First-principles data

Q: What does DFT (r2SCAN) give for TaBeGa (space group C2/m)?
A: The shear modulus μ is 128 GPa and the Young's modulus (Y) is 309 GPa.

Task: estimate the DFT (r2SCAN) result for a (11-1)-oriented surface of Ca$_{2}$ScSbO$_{6}$ (space group P2$_{1}$/c).
Answer: surface formation energy 1.42 J/m2

Task: estimate the DFT (r2SCAN) result for a (010)-oriented surface of Li$_{4}$Ca$_{3}$Si$_{2}$N$_{6}$ (space group C2/m).
Answer: surface formation energy 1.13 J/m2

Q: What does DFT (r2SCAN) give for K$_{3}$AuSe$_{2}$ (space group R-3c)?
A: The high-frequency dielectric constant ε$_{∞}$ (r2SCAN) is 3.59.

Q: What does DFT (r2SCAN) give for Ruddlesden-Popper Ba2SnO4 (space group I4/mmm)?
A: The energy of the self-trapped hole level above the valence band maximum is 1.43 eV and the E$_{ST}$(h⁺) is 0.44 eV.

Q: What does HSE06+D3 give for BeTe (space group F-43m)?
A: The net magnetic moment μ is 0.00 μ_B/atom.

Q: What does r2SCAN+U+rVV10 give for a (001)-oriented surface of Bi$_{3}$Ni$_{4}$ScO$_{12}$ (space group P1) (remark: may be polar)?
A: The surface formation energy is 1.18 J/m2.

Q: What does DFT (r2SCAN) give for a (11-1)-oriented surface of Sc$_{5}$Te$_{8}$ (space group C2/m)?
A: The H adsorption energy (r2SCAN) is -0.11 eV, the NH$_{2}$ adsorption energy (r2SCAN) is -0.13 eV and the atomic hydrogen adsorption energy minus NH$_{2}$ adsorption energy from the r²SCAN meta-GGA is 0.02 eV.